Within DFT (r2SCAN), a neutral V_O center in forsterite (Mg2SiO4) (space group Pnma) (O-rich conditions) is found to have a formation energy of 6.4 eV. Within r2SCAN+rVV10, InNb3O9 (space group P21) is found to have a calculated density of 5.75 g cm⁻³, a formation energy ΔEcp relative to the most competing phases of 58 meV/atom and a cohesive energy of 6.44 eV per atom. Within DFT (r2SCAN), the (01-15) surface of Ba4O3 (space group R-3m) is found to have a vacuum work function of 2.5 eV. Within hybrid DFT (HSE06), hexagonal La2O2S is found to have a calculated smallest direct gap of 4.42 eV, a calculated energy gap including spin-orbit interaction of 4.03 eV, a calculated density of 5.77 g cm⁻³ and a formation energy ΔEcp relative to the most competing phases of -117 meV/atom. In the lab, it shows a density of 5.77 g/cm³. La3MgN (space group Pm-3m) was studied in r2SCAN+rVV10, where its shear modulus of elasticity equals 36 GPa and its modulus of elasticity in tension equals 90 GPa. Within DFT (r2SCAN), Co3Al3Si4 (space group Im-3m) is found to have a calculated density of 4.73 g cm⁻³, a formation energy ΔEcp relative to the most competing phases of 41 meV/atom, a cohesive energy of 4.71 eV per atom and a DOS at EF of 0.27 per eV per atom. The (301) facet of Cs3Au2 (space group Pnma) was studied in DFT (r2SCAN), where its vacuum work function equals 1.7 eV. YRu2O6 (space group P-31m) was studied in DFT (r2SCAN), where its bulk modulus K equals 166 GPa. Within DFT (r2SCAN), AgSc8In7F48 (space group R-3) is found to have a calculated density of 3.77 g cm⁻³, a formation energy ΔEcp relative to the most competing phases of 8 meV/atom and a cohesive energy of 4.89 eV per atom. Within hybrid DFT (HSE06), MgCd2Te3 (space group Cc) is found to have an E_f of -0.7 eV per atom. Within hybrid DFT (HSE06), 4H-SiC is found to have a calculated smallest direct gap of 4.38 eV. Measurements on SiC (3C, F-43m) find a smallest direct gap of 5.8 eV (X5v-X1c critical point transition, assigned with band calculation, reflectivity). Within DFT (r2SCAN), the (010) surface of Y8As3S4 (space group C2/m) is found to have a surface formation energy of 0.7 J m-2. The (132) facet of MgZn4Se5 (space group I-4) was studied in DFT (r2SCAN), where its surface formation energy equals 0.5 J m-2. Pr2Zn3Ge6 (space group Cmcm) was studied in DFT (r2SCAN), where its bulk modulus K equals 80 GPa. Hf2Ir (space group Pnma) was studied in DFT (r2SCAN), where its calculated density equals 15.27 g cm⁻³, its cohesive energy equals 7.43 eV per atom and its DOS at EF equals 0.626 per eV per atom. CsLa2CuSe4 (space group Cmcm) was studied in r2SCAN+rVV10, where its calculated density equals 5.47 g cm⁻³, its formation energy ΔEcp relative to the most competing phases equals -14 meV/atom and its cohesive energy equals 4.85 eV per atom. Within DFT (r2SCAN), LaY4Ag5 (space group P4/mmm) is found to have an E_f of -0.3 eV per atom. Mn4Al11 (space group P-1) was studied in r2SCAN, from the Fermi surface, where its average plasma frequency equals 2.46 eV. Within DFT (r2SCAN), CaLaAlO4 (space group I4mm) is found to have a magnetic moment per atom of 0.0 μB/atom. The (01-1) facet of Zn12HfGe5O24 (space group P1) was studied in DFT (r2SCAN), where its surface formation energy equals 1.1 J m-2. Cu2Nb8O21 (space group C2/m) was studied in DFT (r2SCAN), where its magnetic moment per atom equals 0.0 μB/atom. A neutral V_Si center in Zr3SiC2 (space group P63/mmc) (Si-rich conditions) was studied in DFT (r2SCAN), where its formation energy equals 1.6 eV. Sr2CeO4 (space group Pbam) was studied in hybrid DFT (HSE06), where its calculated electronic band gap equals 4.3 eV. Y7Al24TiO48 (space group C2) was studied in DFT (r2SCAN), where its E_f equals -3.4 eV per atom.